DFT results

α-PbO2-structured TiO2 with 1 Y_Ti and 1 Sb_Ti substitutions in 16 formula units, minimum-energy configuration among those examined, symmetry P1, at zero applied stress by r2SCAN+rVV10 (remark: not checked against measurements; the α-PbO2-type cell's phonons weren't tested) => mean bond length of Ti 1.939 Å, effective coordination number of Ti 5.4, mean bond length of Sb 1.994 Å, effective coordination number of Sb 6, mean bond length of Y 2.199 Å, effective coordination number of Y 5.8
anatase TiO2 with 1 La for Ti and 1 Sb for Ti in 16 formula units, lowest arrangement found, stress-free, space group P1 by r2SCAN+rVV10 (remark: not checked against measurements; functionals give different space groups) => mean bond length of Ti 1.940 Å, shortest bond of Ti 1.708 Å, effective coordination number of Ti 5.7, largest displacement of Ti from its ideal site 0.37 Å, mean bond length of Sb 1.989 Å, shortest bond of Sb 1.972 Å
rutile TiO2 supercell (16 formula units) with 2 Y and 1 W substituting for Ti atoms, minimum-energy configuration among those examined, symmetry P1, at zero applied stress by r2SCAN+rVV10 (remark: not checked against measurements; the rutile cell can't hold a distortion that may lower it) => mean bond length of Ti 1.946 Å, shortest bond of Ti 1.811 Å, effective coordination number of Ti 5.6, largest displacement of Ti from its ideal site 0.21 Å, mean bond length of Y 2.216 Å, shortest bond of Y 2.147 Å
anatase TiO2 with 1 P for Ti and 1 N for O in 16 formula units, lowest arrangement found, stress-free, space group P1 by r2SCAN+rVV10 (remark: not checked against measurements) => mean bond length of Ti 1.939 Å, shortest bond of Ti 1.769 Å, effective coordination number of Ti 5.7, largest displacement of Ti from its ideal site 0.43 Å, mean bond length of P 1.570 Å, shortest bond of P 1.533 Å